GdCoPbSi2 (Aem2), 7.5 GPa by DFT-PBEsol → maximum distance from Gd to its first-shell neighbors 3.388 Å, volume change -6.413 %
Pb2CdSnS4 (Pmm2) by SevenNet-0 (machine-learned potential) → cell volume per atom 24.9 Å³ per atom
Ga2Al3AsSb4 (Cm), +2% [010] uniaxial strain, lateral dimensions fixed by DFT-r2SCAN (remark: doubtful) → effective mass of electrons 0.08 m_e
La4WAs2Te (P2/m) by PET-MAD-S 1.6 (machine-learned potential) → cell volume per atom 30.3 Å³ per atom
Zr2NiSi (Pmma) by DFT-r2SCAN → lattice constant a 3.753 Å, unit-cell edge length b 3.672 Å, c 10.01 Å, density 6.479 g/cm³, average nearest-neighbor distance 2.567 Å
Nb3Mo2WC2N4 (Cm) by r²SCAN+rVV10 → formation energy per atom -0.64 eV atom⁻¹
Fe6IrPtAl8 (I4/mmm) by TPSS (remark: doubtful) → net magnetization 0.16 μ_B/atom
TaCrPt6 (P-6m2) by DFT-PBEsol (remark: doubtful: two programs disagree under PBEsol) → formation energy per atom -0.45 eV atom⁻¹
C10H24Cu2N4O8 (P-1), 0.5 GPa by HISS (remark: not the ground state; doubtful: the k-points may have missed a band edge, or a crossing of bands) → effective mass of electrons 7.48 m_e
MgIn2SnO6 (P-3m1), same cell size and shape as MgGa2SnO6 by r²SCAN+D3(BJ) → computed Eg 1.32 eV
CoNi5Si3 (I-4m2) by DFT-PBEsol → electronic DOS in a window of about ±0.2 eV centered on the Fermi energy 0.437 states/eV per atom, polycrystalline shear modulus in the Voigt-Reuss-Hill approximation 61.12 GPa, Young's modulus E in the Hill approximation 165.7 GPa, second-order elastic constant C11 288.6 GPa, second-order elastic constant C12 139.3 GPa, second-order elastic constant C13 145.1 GPa
HfTiMo2O10 (P-1), +2.4% [001] uniaxial strain, lateral dimensions fixed by r²SCAN+rVV10 → effective mass of electrons 1.18 m_e
Mg2HgZnSeTe3 (Amm2) by DFT-PBEsol → cell volume per atom 30.5 Å³ per atom
ordered In0.5Ga0.5As (Imma) by DFT-PBEsol → cell volume per atom 20.7 Å³ per atom
BaHg2 (Imma) by DFT-r2SCAN → K0 21 GPa
Mn2CoSi (I4/mmm) by DFT-r2SCAN (remark: doubtful) → net magnetization 0.75 μ_B/atom
NiCo4Ge2 (R-3m), (0001) in-plane biaxial strain of -1.5% by DFT-r2SCAN (remark: doubtful) → cell volume per atom 11.8 Å³ per atom
CsTaF6 (R-3m), same cell size and shape as RbTaF6 by AM05 → computed Eg 6.55 eV
A15 V3Rh by optB86b-vdW (remark: doubtful: it includes the strain energy of another functional's geometry) → formation energy per atom -0.32 eV atom⁻¹
ZnGa2GeO6 (P-3m1) by rev-vdW-DF2 → lowest zone-center optical phonon frequency (negative if imaginary) 39.32 cm^-1
Ag2GeS3 (Imm2) by DFT-PBEsol → lattice constant a 3.823 Å, unit-cell edge length b 11.64 Å, c 5.838 Å, density 4.916 g/cm³, average nearest-neighbor distance 2.323 Å [experimental value: Ag2GeS3 (orthorhombic, Cmc21): density 4.82 g/cm³ (experimental)]
Ga2As2Se3Te3 (P2/m), uniaxial strain ε = +0.5% along [010] by MS0 → electronic DOS in a window of about ±0.2 eV centered on the Fermi energy 0.346 states/eV per atom
Sr2TeSe2 (I4/mmm), 2 GPa by DFT-HSE06 → computed Eg 1.53 eV
CCl3F3Si (C2/m), at 1.5 GPa by r²SCAN+D3(BJ) → lowest zone-center optical phonon frequency (negative if imaginary) 19.21 cm^-1